First-principles data

Na2Ce2USe6 in C2/m by r2SCAN+rVV10 => DOS effective mass md* of the conduction band 7.0 m0, conduction-band effective DOS at 300 K 4.6e+20 cm⁻³, energy difference from the first conduction band to the next with the same spin 0.11 eV, spin splitting between the conduction band edges 0.75 eV, mh* (DOS) 27 m0, effective DOS Nv (T = 300 K) 3.6e+21 cm⁻³
K₂AuSb in Cmcm, no. 63 by r2SCAN+rVV10 => elastic constant C44 19.2 GPa, elastic constant C55 7.0 GPa, elastic constant C66 4.0 GPa
Ba₂RhPdGa₆ in R3̄m, no. 166 by r2SCAN meta-GGA => EFG tensor eigenvalue Vzz for Pd 2.97 ×10²¹ V/m², Pd-site field-gradient asymmetry parameter 0.00, absolute value of the nuclear quadrupole coupling constant of palladium 47.4 MHz, frequency of the uppermost Pd NQR line 14.2 MHz, EFG tensor eigenvalue Vzz for Ga -8.68 ×10²¹ V/m², Ga-site field-gradient asymmetry parameter 0.52
BaCaCuGeSi₂ in Fmmm, no. 69 by r2SCAN meta-GGA => average Bader charge of Ba 1.22 e, average Bader charge of Ca 1.42 e, average Bader charge of Cu -0.44 e, average Bader charge of Ge -1.00 e, average Bader charge of Si -0.60 e